DFT results

1. FePt6Ni (space group P4/mmm): SCAN+rVV10 net magnetization 0.71 μ_B/atom
2. LaNiO2 (space group P4/mmm), external pressure of 10 GPa: OFR2 net magnetization 0.17 μ_B/atom
3. MnFe5Al4 (space group P4/mmm): r²SCAN net magnetization 0.89 μ_B/atom
4. PtCuF4 (space group C2/m), on the lattice of PtAgF4: WC (remark: doubtful: the smearing may have much effect on the result) net magnetization 0.00 μ_B/atom
5. Ba2MnO3 (space group P-3m1): SCAN net magnetization 0.83 μ_B/atom
6. Mn3Pt4Ni4 (space group Immm): PBEsol (remark: not the ground state) net magnetization 1.05 μ_B/atom
7. KVO2 (space group C2/m), on the lattice of KCrO2: PBEsol net magnetization 0.00 μ_B/atom
8. NaAu3MnTe4 (space group P-43m), lattice parameters set to NaAu3TiTe4 values: r²SCAN net magnetization 0.37 μ_B/atom
9. CoPt7 (space group I4/mmm), +1.6% equibiaxial strain in (001): PBEsol net magnetization 0.45 μ_B/atom
10. MnB4 (space group Immm), 120° spin-spiral state: HSE06 net magnetization 0.00 μ_B/atom
11. Ba2CoAuN2 (space group Pmmm): TASK net magnetization 0.00 μ_B/atom
12. CoNi4Ag3 (space group P4mm), +3% equibiaxial strain in (100): PBEsol net magnetization 0.48 μ_B/atom